Computed values

According to CCSD(T)//PBE0-D3(BJ), the gas-phase reaction Rh(C5Me5)(CO)2 + NH3 → Rh(NH2)(CO)2 + C5Me5H (remark: not checked against measurements; the saddle lies below the separated products; the barrier from the reactants' complex may be much higher) has a ΔH‡ (298 K), one step, relative to separated reactants of 149.4 kJ/mol.
According to ωB97M-V//PBE0-D3(BJ), the gas-phase reaction SiF(CH3)3 → SiF(CH2)(CH3) + CH4 (remark: this method missed its lab check on main-group barriers) has a ΔH‡_298 (single step) of 367.2 kJ/mol.
At the ωB97M-V//PBE0-D3(BJ) level, the gas-phase reaction Hf(OiPr)4 + NH3 → Hf(NH2)(OiPr)3 + iPrOH (remark: not checked against measurements; the saddle lies below the separated products; the barrier from the reactants' complex may be much higher) shows a ΔH‡ (298 K), one step, relative to separated reactants of 34.4 kJ/mol, a Gibbs free energy of activation at 298 K and 1 bar (one step, relative to separated reactants) of 90 kJ/mol, a Gibbs free energy of activation at 500 K and 1 bar (one step, relative to separated reactants) of 127 kJ/mol and a Gibbs free energy of activation at 700 K and 1 bar (one step, relative to separated reactants) of 164 kJ/mol.
According to ωB97M(2)//PBE0-D3(BJ), the gas-phase reaction Mo(NEtMe)6 + H2O → Mo(NEtMe)5(OH) + HNEtMe (remark: not checked against measurements; the barrier from the reactants' complex may be much higher) has a ΔH‡ (298 K), one step, relative to separated reactants of 182.7 kJ/mol.
According to ωB97M-V//ωB97X-D3(BJ), the gas-phase formation of Mo(CH3O)F5 and HF from MoF6 and CH3OH by protonolysis (remark: this method missed its lab check on activation energies) has an enthalpy barrier at 298 K with respect to the free reactants on the singlet potential energy surface of 39.3 kJ/mol.
At the PBE0-D3(BJ) level, the gas-phase reaction Zr(MeCp)2Me(OMe) + NH3 → Zr(MeCp)2(NH2)(OMe) + CH4 (remark: not checked against measurements; the barrier from the reactants' complex may be much higher) shows a ΔH‡ (298 K), one step, relative to separated reactants of 82.2 kJ/mol and a ΔS^‡ of the elementary step at 298 K and 1 bar, vs. separated reactants of -162 J/(mol K).
According to r²SCAN-D4//PBE0-D3(BJ), the gas-phase reaction BiH2Et → BiH + C2H6 (remark: not checked against measurements; a structure keeps a stray imaginary mode; the products need a change of spin) has a ΔH^‡(298 K), single step of 140.2 kJ/mol.
At the CCSD(T)//PBE0-D3(BJ) level, the gas-phase reaction SiI3N(CH3)2 → SiIN(CH3)2 + I2 (remark: the same calculation in ωB97M-V missed its lab check on main-group barriers) shows a ΔH‡_298 (single step) of 273.3 kJ/mol.
According to ωB97M-V//ωB97X-D3(BJ), the gas-phase reaction SiCl(CH3)3 + cyclo[OSiH2OSiH2OSiH2] → Si(CH3)3(OSiH2OSiH2OSiH2Cl) (second reactant: a molecular model of a siloxane ring of three Si; surface modeled: silica) (remark: not checked against measurements; part of the path wasn't followed, so the barrier may be higher) has an enthalpy barrier at 298 K with respect to the free reactants on the singlet potential energy surface of 137.8 kJ/mol.
According to PW6B95-D3(BJ)//ωB97X-D3(BJ), the gas-phase formation of WO(NH2NH)Cl3 and HCl from WOCl4 and N2H4 by protonolysis (remark: the same calculation in ωB97M-V missed its lab check on activation energies) has an enthalpy barrier at 298 K with respect to the free reactants on the singlet potential energy surface of -11.6 kJ/mol.
According to r²SCAN-D4//ωB97X-D3(BJ), the gas-phase oxidative addition Ir(acac) + SiH2Cl2 → Ir(SiH2Cl)(acac)Cl (acac: acetylacetonate) (remark: the same calculation in ωB97M-V missed its lab check on activation energies) has an enthalpy barrier at 298 K with respect to the free reactants on the singlet potential energy surface of -93.4 kJ/mol.
At the CCSD(T)//PBE0-D3(BJ) level, the gas-phase reaction AsH2(tBu) + H2O → AsH2(OH) + isobutane (remark: not checked against measurements; the barrier from the reactants' complex may be much higher) shows a ΔH‡ (298 K), one step, relative to separated reactants of 274.2 kJ/mol.
At the PBE0-D3(BJ) level, the gas-phase reaction cyclo[C(CH2CH3)(SiI3)CHCHCHCH] → cyclo[C(CHCH3)CHCHCHCH] + SiHI3 (remark: the same calculation in ωB97M-V missed its lab check on main-group barriers) shows a ΔH‡_298 (single step) of 279.1 kJ/mol and an activation entropy at 298 K and 1 bar (one step) of 4 J/(mol K).
According to CCSD(T)//PBE0-D3(BJ), the gas-phase reaction InH3 → InH + H2 (remark: not checked against measurements) has a ΔH^‡(298 K), single step of 212.3 kJ/mol.
According to optB88-vdW//PBE0-D3(BJ), the gas-phase reaction SiH3OCH(CH3)2 → SiHOCH(CH3)2 + H2 (remark: the same calculation in ωB97M-V missed its lab check on main-group barriers) has a ΔH‡_298 (single step) of 236.6 kJ/mol.
At the ωB97M-V//PBE0-D3(BJ) level, the gas-phase reaction NbO(NMe2)3 → Nb(O)H(NMe2)2 + MeN=CH2 (remark: not checked against measurements) shows a ΔH^‡(298 K), single step of 190.7 kJ/mol, a Δ‡G (one step, 298 K, 1 bar) of 190 kJ/mol, a Δ‡G (one step, 500 K, 1 bar) of 191 kJ/mol and a Δ‡G (one step, 700 K, 1 bar) of 191 kJ/mol.
According to r²SCAN-D4//PBE0-D3(BJ), the gas-phase reaction AlH2(NiPr2) → AlH + HNiPr2 (remark: not checked against measurements; the program warned about an electronic state) has a ΔH^‡(298 K), single step of 251.3 kJ/mol.
At the PW6B95-D3(BJ)//ωB97X-D3(BJ) level, gas-phase abstraction from InF3 by CH3 to form InF2 and CH3F (remark: the same calculation in ωB97M-V missed its lab check on activation energies) shows an activation enthalpy at 298 K relative to the separated reactants on the doublet surface of 39.5 kJ/mol.
According to PW6B95-D3(BJ)//ωB97X-D3(BJ), the gas-phase reaction Hf(CH3O)3Cp + cyclo[CH2SiH2CH2SiH2] → Hf(CH2SiH2CH2SiH2(cyclo[CHCHCHCHCH]))(CH3O)3 (second reactant: a molecular model of a carbosilane ring of two Si; surface modeled: a low-k organosilicate) (remark: not checked against measurements; another of the model's groups binds in the highest saddle, which may lie too low) has an enthalpy barrier at 298 K with respect to the free reactants on the singlet potential energy surface of 164.3 kJ/mol.
According to r²SCAN-D4//ωB97X-D3(BJ), the gas-phase reaction MoF6 + cyclo[NHSiH2NHSiH2] → Mo(NHSiH2NHSiH2F)F5 (second reactant: a molecular model of a silazane ring of two Si; surface modeled: silicon nitride) (remark: not checked against measurements; a structure keeps a stray imaginary mode) has an enthalpy barrier at 298 K with respect to the free reactants on the singlet potential energy surface of -17.9 kJ/mol.
At the ωB97M-V//PBE0-D3(BJ) level, the gas-phase reaction Ga(NEtMe)3 → GaH(NEtMe)2 + MeN=CHMe (remark: not checked against measurements) shows a ΔH^‡(298 K), single step of 159.1 kJ/mol, a Δ‡G (one step, 298 K, 1 bar) of 164 kJ/mol, a Δ‡G (one step, 500 K, 1 bar) of 166 kJ/mol and a Δ‡G (one step, 700 K, 1 bar) of 168 kJ/mol.
According to ωB97M-V//ωB97X-D3(BJ), the gas-phase abstraction Pt(MeCp)(CH3)3 + NH2 → Pt(MeCp)(CH2)(CH3)2 + NH3 (remark: this method missed its lab check on activation energies) has an activation enthalpy at 298 K relative to the separated reactants on the doublet surface of 19.7 kJ/mol.
According to ωB97M(2)//PBE0-D3(BJ), the gas-phase reaction Ga(Me-amd) + H2O → Ga(OH) + HMe-amd (Me-amd: N,N'-dimethylacetamidinato) (remark: not checked against measurements; the saddle lies below the separated products; the reactants first form a complex; the barrier from the reactants' complex may be much higher) has a ΔH‡ (298 K), one step, relative to separated reactants of -19.7 kJ/mol.
According to CCSD(T)//PBE0-D3(BJ), the gas-phase reaction SiMe3Et → SiHMe3 + C2H4 (remark: not checked against measurements) has a ΔH^‡(298 K), single step of 380.8 kJ/mol.